Calculated properties

| formula | case | method | remark | result |
|---|---|---|---|---|
| F-for-O substitution in amorphous In-Ga oxide with 1 In to every 1 Ga | at an O site originally bonded to Ga at 1.84 Å, Ga at 1.86 Å, In at 2.08 Å | HISS | a learned potential made the glass; not checked against measurements; one site in one model | Fermi level, counted upwards from the conduction band minimum, at which the ion takes two electrons and parts into a neutral O vacancy and a distant ion (charge +1) 0.40 eV |
| aqueous reaction Si(OH)3-OH + H3PO4 (Si-O bond cleavage) | 1 further explicit water, etchant at 1 mol/L, an alternative to the lowest path found, associative path | r2SCAN-D4/SMD//B3LYP-D4 | this method missed its lab check | ΔG‡ at 25 °C (maximum rise in G from the reactants or any prior minimum) 49.7 kJ/mol |